According to r2SCAN with spin-orbit coupling, Ca6Sn2NH [Fm-3m] (temperature: 600, doping: 19) has a m*_cond (10¹⁹ electrons/cm³, 600 K) of 0.26 m0, a power factor S²σ at optimal electron doping at 600 K for a relaxation time of 10 fs of 12.9 μW/(cm K²), a best-axis power factor S²σ at optimal electron doping at 600 K for a relaxation time of 10 fs of 12.9 μW/(cm K²), a conductivity effective mass m*c for 10¹⁹ cm⁻³ p-type doping at 600 K of 0.48 m0, a maximum p-type power factor at 600 K (τ = 10 fs) of 39.9 μW/(cm K²) and a peak thermoelectric power factor (PF) for holes along the most favourable axis at 600 K with a constant relaxation time of 10 fs of 39.9 μW/(cm K²).
According to r2SCAN with spin-orbit coupling, ZnPbP8 (zinc lead phosphide) [P4/nmm] (temperature: 600, doping: 19) has a m*_cond (10¹⁹ electrons/cm³, 600 K) of 0.16 m0, a power factor S²σ at optimal electron doping at 600 K for a relaxation time of 10 fs of 7.3 μW/(cm K²), a best-axis power factor S²σ at optimal electron doping at 600 K for a relaxation time of 10 fs of 10.3 μW/(cm K²), a conductivity effective mass m*c for 10¹⁹ cm⁻³ p-type doping at 600 K of 0.42 m0, a maximum p-type power factor at 600 K (τ = 10 fs) of 33.1 μW/(cm K²) and a peak thermoelectric power factor (PF) for holes along the most favourable axis at 600 K with a constant relaxation time of 10 fs of 49.5 μW/(cm K²).